Calculated properties

## a shorted capacitor of wurtzite AlN (0001) between Rh(001) electrodes, 8 cation planes thick, fcc Rh strained to fit the film, abrupt single-domain model
r2SCAN+rVV10 results
remark: the same calculation in HSE06 missed its lab check
n-type SBH (polarization away from the interface): 3.30 eV
electron SBH at the interface on the head side of the polarization vector: 3.24 eV
hole SBH at the interface on the tail side of the polarization vector: 1.63 eV
hole Schottky barrier height with polarization pointing toward the interface: 1.69 eV

## a-InGaZnO₄ (low density, 5.53 g/cc), O atom (bonded to 2 In and 1 Ga; 1.94 Å from the defect) at interstitial H (charge -1; as a hydroxyl; nearest metals In at 2.6 Å, In at 2.7 Å, In at 2.9 Å, Ga at 3.1 Å and In at 3.3 Å)
r2SCAN results
remark: such values missed their lab check; a learned potential made the glass; metals trap two of the electrons, and in HSE06 such forms are almost never as stable as charge +1
nuclear quadrupole coupling constant C_Q of ¹⁷O: 4.14 MHz
EFG asymmetry parameter η: 0.66

## the gas-phase dissociation MoCl4(NCMe)2⁺ → MoCl3(NCMe)2⁺ + Cl, NCMe: acetonitrile
ωB97M-V//ωB97X-D3(BJ) results
remark: not checked against measurements
ΔE_diss(0 K): 1.37 eV

## amorphous TiO2 with 4.1 OH per nm², tricarbonyl(trimethylenemethane)ruthenium adsorbed on a full inhibitor layer of 3-hexyne (bound by hexyne + H* → C6H11*; 2.7 per nm²), less one molecule per cell,, 1.46 nm² cell
rev-vdW-DF2//r2SCAN+rVV10 results
remark: not checked against measurements; one patch of a glass that a learned potential made
adsorption energy for molecular (undissociated) adsorption, negative if favorable: -0.57 eV

## rutile SnO₂ (space group #136), F replacing O next to a vacancy on the Sn sublattice, lowest formation energy configuration for each q
DD-r2SCAN results
remark: not checked against measurements
(-2/-3) triple acceptor level above the valence band: 2.86 eV
pressure coefficient of ε(-2/-3) − E_V: 7 meV/GPa
d[E_C − ε(-2/-3)]/dP: 47 meV/GPa

## (0001) surface of β-Si₃N₄ terminated by NH₂ (6.0 nm⁻²) and NH (6.0 nm⁻²), etch step (*N)2(*NH)SiF + H2O(g) → (*N)2SiF(OH)···*NH2 (H2O adding across the Si-N back bond (to *NH); biaxially strained by +2%), lateral cell size: 1.56 nm²
HSE06-D3(BJ)//r2SCAN+rVV10 with a CCSD(T) cluster correction results
remark: r2SCAN+rVV10 missed its lab check on barriers
forward barrier from the adsorbed state: 1.78 eV
saddle-point energy relative to the separated-reactant asymptote: 1.39 eV
ΔE‡_rev: 0.75 eV

## a-SiO₂ in the dried state (surface concentration of free OH: 1.4/nm²) with Si sites that are strained and exposed, MoCl5 adsorbed on a full inhibitor layer of (dimethylamino)trimethylsilane (bound by SiMe3(NMe2) → SiC3H9* + C2H6N*; 0.7 per nm²), 1.45 nm² periodic slab model
rev-vdW-DF2//r2SCAN+rVV10 results
remark: not checked against measurements; one patch of a glass that a learned potential made; the slab has a lower form
adsorption energy for molecular (undissociated) adsorption, negative if favorable: -0.83 eV

## thermal ALD of Al₃Sc on Al/Sc-terminated Al₃Sc(111) using Sc(acac)3 followed by Al(CH₃)₃, doses: 10 Pa for 2 s then 100 Pa for 10 s, with 5 s purges, acac: acetylacetonate
a mean-field microkinetic model on rev-vdW-DF2 (worse than guessing on published processes) results
remark: this model missed its lab check; the model has no sink for the precursor's carbon, so any that stays limits growth; the cycles deposit an excess of the co-reactant's metal, with solid C favoured; the co-reactant alone keeps depositing its own metal
net growth per cycle of aluminum at a deposition temperature of 400 °C: 3.1 atoms/nm²
net growth per cycle of scandium at a deposition temperature of 400 °C: 0.00 atoms/nm²

## CHOH* → HCO* + H* on C49 TiSi₂(021) (Si-terminated, a < c < b setting)
rev-vdW-DF2 results
remark: not checked against measurements
ΔE_rxn (species adsorbed separately): -0.65 eV

## the reaction NbCl* → Nb* + Cl* on Si-terminated NbSi2(10-12)
harmonic transition-state theory on optB88-vdW//rev-vdW-DF2 results
remark: the same calculation in rev-vdW-DF2 missed its lab check on barriers; the surface itself rearranges
common logarithm of the rate constant of the back reaction in s⁻¹ per site, at 300 °C and unit coverages: 9.4

## (2×1) phase of H-covered Ge(001), reaction SiHSiH3(g) + H* → SiH2(SiH3)* (insertion in a surface bond) at a surface Ge atom, 2.56 nm² simulation cell
r2SCAN+rVV10 results
remark: not checked against measurements; a structure isn't fully relaxed
reaction energy from separated reactants to product: -3.14 eV

## amorphous HfO₂ with 6.7 OH per 100 Å² of surface, reaction RuCp2 → Ru(C5H5)* + C5H5* (RuCp2 = bis(cyclopentadienyl)ruthenium), 1.19 nm² supercell, gas pressure 10 Pa
transition-state theory on r2SCAN+rVV10 results
remark: this method missed its lab check on sticking probabilities; a higher saddle may lie on the way; a lower path may exist; crowded by its periodic images; one patch of a glass that a learned potential made; the saddle covers only part of the step; the saddle may be that of another motion; with estimated vibrations
log10 of the first-order pre-exponential factor for reaction of the adsorbed species in s⁻¹ at 250 °C: 11.8
base-10 logarithm of the unimolecular rate constant from the adsorbed state in s⁻¹ at 250 °C: -14.2

## AlO(ads) → Al(ads) + O(ads) on RuAl(100) (Al termination)
r2SCAN+rVV10//rev-vdW-DF2 results
remark: the same calculation in rev-vdW-DF2 missed its lab check
activation barrier relative to the adsorbed reactant: 1.42 eV

## Re3N (space group P-6m2), r2SCAN structure
r2SCAN results
v_F (Fermi-surface average): 6.77 ×10⁵ m/s

## Si₂H₆* + Cl* → SiH₃SiH₂* + HCl* on Rh(111) (4.0 Cl/nm² precoverage), periodic surface cell of 1.01 square nanometres
harmonic transition-state theory on rev-vdW-DF2 results
remark: this method missed its lab check on clean surfaces' barriers; an adsorbed state may be short-lived; a bond is so stretched that an adsorbate may be little more than its pieces; the path may rise further; only an estimate, as no saddle converged; further bonds break past the saddle
common logarithm of the rate constant of the back reaction in s⁻¹ per site, at 300 °C and unit coverages: -6.3

## Sn-substituted SiGe (F-43m, 3.12% Sn occupancy on the Si site, 7.3×10²⁰ cm⁻³), ordered alloy supercell, periodic charge-neutral doping, pristine r2SCAN lattice constants, SOC not included
HSE06 on r2SCAN geometries results
remark: not checked against measurements
doping-induced valence band edge shift (aligned at the host cores): 0.035 eV
band-unfolding weight of the VBM state: 98 %
projection of the VBM state onto Sn: 3.4 %
CBM shift upon doping, with host-core alignment: -0.001 eV
retained spectral weight at the conduction band minimum (CBM): 98 %
Sn contribution to the conduction band minimum: 1.8 %

## tetragonal (P42/nmc) Hf0.5Zr0.5O2 with Mg on 3.12% of the cation sites and compensating vacancies on 1.56% of the O sites, clamped to the polar phase's (111) plane at +1% biaxial strain, in its own lowest orientation, one quasi-random Zr16Hf15MgO63 cell
LDA results
remark: not checked against measurements; the tetragonal cell is distorted, and is tetragonal only on average
min(a_pc, b_pc, c_pc): 5.026 Å
b_pc (a_pc ≤ b_pc ≤ c_pc): 5.040 Å
longest cell edge in the pseudocubic setting: 5.123 Å

## the reaction 3/2 [RhCl(CO)2]2(g) + 11/2 SiH3N(CH3)2(g) → Rh3Si4(s) + 11/2 CH3NCH2(g) + 3/2 SiCl2(g) + 6 CO(g) + 11 H2(g)
RPBE//rev-vdW-DF2 results
remark: this method missed its lab check, putting depositions too far uphill
reaction energy (electronic): 6.58 eV
Gibbs reaction energy at 200 °C, all gases at 1 bar each: -5.55 eV
Gibbs reaction energy at 300 °C, all gases at 1 bar each: -7.71 eV
Gibbs reaction energy at 400 °C, all gases at 1 bar each: -9.89 eV

## polar o-ZrO₂ co-doped on the cation sublattice with In (6.25%) and Nb (6.25%), 0 GPa, one Zr₂₈In₂Nb₂O₆₄ quasirandom supercell, spatially uniform +P to −P switching, tetragonal pathway
LDA results
remark: the same calculation in r2SCAN+rVV10 missed its lab check; real films switch at far lower fields
E_c,int from the path's maximum slope, forward direction: 9.9 MV/cm
ideal coercive field from the steepest point of the switching energy profile, backward: 10.5 MV/cm

## bulk YF₃ crystal (space group Pnma), etch reaction YF3(s) + 3 HCl(g) → YCl3(g) + 3 HF(g)
rev-vdW-DF2//r2SCAN+rVV10 results
remark: only r2SCAN+rVV10 has a lab check's verdict
overall ΔE per removed atom: 4.42 eV

## antipolar orthorhombic (Pbca) HfO2 with La on 18.8% of the cation sites and compensating vacancies on 4.69% of the O sites, stress-free, one quasi-random Hf26La6O61 cell
HSE06 on r2SCAN+rVV10 geometries results
remark: not checked against measurements; the polar phase is strongly distorted; the antipolar phase is strongly distorted
offset of the highest occupied level from that of the polar Pca2_1 phase, aligned at the anions: 0.07 eV
conduction band minimum relative to that of the polar Pca21 phase (aligned at the anions): -0.07 eV

## adsorbate-free Ir(111) surface, ordered monolayer of the carboxylic acid C19H38O2 (R-COOH → RCOO* + ½ H2, R = octadecyl), grafting density 3.93 molecules/nm², 1 per simulation cell
optB88-vdW on rev-vdW-DF2 geometries results
remark: this kind of calculation missed its lab check; such changes were mostly too negative; noisy by about 0.05 eV
change in work function after coating (Δφ): -2.03 eV

## the fcc Al(111) / C54 TiSi2(001) junction, listed from the bottom up, matched at 3:1 surface cells, strained by up to 1.5%, close-packed rows parallel, with a the shortest axis and c the longest
LAK + Landauer transport results
remark: the same calculation in r2SCAN missed its lab check on sharp joins of pure metals; an idealized interface
specific resistance (resistance × area): 1.47 fΩ m²
1 − T̄ for electrons incident from the lower Al (T̄ = mean transmission probability): 74.3 %
mean R for electrons entering the interface from the upper TiSi₂: 31.2 %
area-normalized Landauer conductance: 0.3599 ×10¹⁵ S/m²

## rutile-structured TiO₂ with Ti-site co-substitution of 1 Zn and 2 Sb per 8-f.u. supercell, lowest-energy config. found, stress = 0, s.g. Imm2, ideal-rutile axes a ≤ b
r2SCAN+rVV10 results
remark: not checked against measurements; undoped rutile TiO2 comes out much too soft; includes local shifts around the defects
mean Ti polar displacement along the a axis: 0.000 Å
average Ti polar off-centering along b: 0.000 Å
average polar displacement of Ti along c: 0.033 Å